According to r²SCAN, Ag2BiAsO6 (C2) has a shortest bond length from Bi to its first coordination sphere of 2.110 Å and a longest Bi bond length in the first coordination shell of 2.131 Å. At the r²SCAN level, BiCd₂Ag₃O₆ (C2/m) shows a shortest bond length from Bi to its first coordination sphere of 2.122 Å and a longest Bi bond length in the first coordination shell of 2.124 Å.